DFT results

clean (0001) facet of Co, reaction MoCl5 → MoCl4* + Cl* at a full inhibitor layer of acetic acid (bound by AcOH → C2H3O2* + ½ H2; 6.8 per nm²), A = 1.47 nm², P = 10 Pa | transition-state theory on rev-vdW-DF2//r2SCAN+rVV10 (remark: not checked against measurements; a product has no bond to the surface, and might desorb; each molecule is taken to wait as the bound ion; from a constrained structure, not a true saddle; the inhibitors move aside, over an unknown barrier; with estimated vibrations) | log10(k_rev/s⁻¹) at 400 °C 5.2
gaseous GaF3(NHMe2), name: (dimethylamine)trifluorogallium | ωB97X-D3(BJ) | Ga–F distance (center to ligand) 1.766 Å | distance between the gallium and nitrogen atoms 2.027 Å | smallest F–Ga–F bond angle 116 degrees | θ_max(F–Ga–F) 117 degrees | θ_min(F–Ga–N) 101 degrees | largest F–Ga–N bond angle 102 degrees
H-terminated Si0.5Ge0.5(100)-(2×1) with one H per dimer atom, reaction Si-H* + SiH2Cl2 → Si-SiH2Cl* + HCl (ligand exchange on a hydrogen-ended surface), 1.22 nm² surface cell | ωB97M-V//r2SCAN+rVV10 (remark: not checked against measurements; one random arrangement of the alloy) | reactant adsorption energy (negative if bound) -0.37 eV | reaction energy after desorption of the gaseous product, relative to the separated reactants 0.66 eV | energy of reaction from isolated reactants to adsorbed products, before any product desorbs 0.42 eV | energy of desorption of the gaseous product 0.24 eV
amorphous In-Ga-Zn oxide (In:Ga:Zn = 1:1:4), Zn atom (bonded to 4 O; 3.40 Å from the defect) at an O vacancy holding one H (charge +1; as H on metal; the missing O was bonded to 1 In, 1 Ga and 2 Zn; nearest metals Ga at 1.9 Å, Zn at 2.0 Å, In at 2.5 Å, Zn at 2.6 Å and Zn at 3.3 Å) | HSE06 on r2SCAN geometries (remark: such values missed their lab check; a learned potential made the glass) | electric quadrupole interaction constant C_Q(⁶⁷Zn) 19.0 MHz